tetragonal Hf₂PdAl₂ intermetallic in P4/mbm, #127
functional: r²SCAN
reflectivity at 450 nm: 52 %
reflectivity at 550 nm: 51 %
reflectivity at 633 nm: 52 %
reflectivity at 650 nm: 53 %

Ti₂InN MAX phase
functional: r²SCAN
reflectivity at 450 nm: 50 %
reflectivity at 550 nm: 56 %
reflectivity at 633 nm: 53 %
reflectivity at 650 nm: 54 %

hexagonal titanium indium aluminum nitride (Ti₄InAlN₂) in P6̄m2, #187
functional: r²SCAN
reflectivity at 450 nm: 52 %
reflectivity at 550 nm: 53 %
reflectivity at 633 nm: 50 %
reflectivity at 650 nm: 50 %

tetragonal Ba₂SbTe₅ in I4mm, #107
functional: r²SCAN+rVV10
reflectivity at 450 nm: 29 %
reflectivity at 550 nm: 35 %
reflectivity at 633 nm: 41 %
reflectivity at 650 nm: 43 %

tetragonal hafnium nickel iridium boride (Hf₂Ni₂Ir₄B) in I4/mmm, #139
functional: r²SCAN
reflectivity at 450 nm: 54 %
reflectivity at 550 nm: 55 %
reflectivity at 633 nm: 53 %
reflectivity at 650 nm: 53 %

orthorhombic tricobalt boride in Cmcm, #63
functional: r²SCAN
reflectivity at 450 nm: 53 %
reflectivity at 550 nm: 55 %
reflectivity at 633 nm: 57 %
reflectivity at 650 nm: 58 %

tetragonal palladium indium boride (Pd₆In₂B) in P4/mmm, #123
functional: r²SCAN
reflectivity at 450 nm: 52 %
reflectivity at 550 nm: 59 %
reflectivity at 633 nm: 65 %
reflectivity at 650 nm: 65 %

rhombohedral Y₄RuIr₂ intermetallic in R3̄m, #166
functional: r²SCAN
reflectivity at 450 nm: 40 %
reflectivity at 550 nm: 45 %
reflectivity at 633 nm: 52 %
reflectivity at 650 nm: 54 %